Q: What does transition-state theory on PBEsol with r2SCAN+rVV10's prefactor give for a single Pd adatom on the Cu(100) surface (remark: the same calculation in r2SCAN+rVV10 missed its lab check on barriers; the prefactor is assumed, and may be tenfold off)?
A: The site-exchange rate per path with a top-layer atom, 25 °C is 0.00036 s⁻¹, the site-exchange rate per path with a top-layer atom, 100 °C is 0.57 s⁻¹, the site-exchange rate per path with a top-layer atom, 250 °C is 2500 s⁻¹ and the site-exchange rate per path with a top-layer atom, 400 °C is 270000 s⁻¹.

Task: estimate the RPBE//rev-vdW-DF2 result for the reaction ScCp2Cl* → ScCpCl* + (Cp)* on Al/Sc-terminated Al3Sc(111) precovered with 10.3 H per nm² (2.03 nm² cell) (remark: any barrier to entering the layer is left out; DFT didn't follow the whole path).
Answer: energy of the activated complex relative to the reactant in the gas phase 1.57 eV

Q: What does r2SCAN with a full core hole give for an O atom (of a hydroxyl; neighbours Zn at 1.99 Å (which has 4 O), Zn at 2.00 Å (5 O), Zn at 2.07 Å (5 O); H at 1.008 Å; 1.01 Å from the defect) at interstitial H (charge +1; as a hydroxyl; nearest metals Zn at 2.4 Å, Zn at 2.5 Å, Zn at 2.5 Å, Zn at 2.6 Å and Zn at 2.8 Å) in amorphous GaZnO_x (Ga/Zn = 1/5) (remark: such values missed their lab check; a learned potential made the glass; includes a lasting rearrangement of the glass)?
A: The defect-induced shift of the same atom's O K-edge onset is 1.75 eV and the shift in the center of gravity of the O K-edge absorption relative to the same atom without the defect is 1.32 eV.

Q: What does r2SCAN on HSE06 geometries give for interstitial Pt in wurtzite GaN [P63mc] (charge +1, spin 1/2, about C1 symmetry)?
A: The net unpaired spin on all gallium atoms combined is 0.01 electrons, the net unpaired spin on all nitrogen atoms combined is 0.68 electrons and the net unpaired spin on all platinum atoms combined is 0.31 electrons.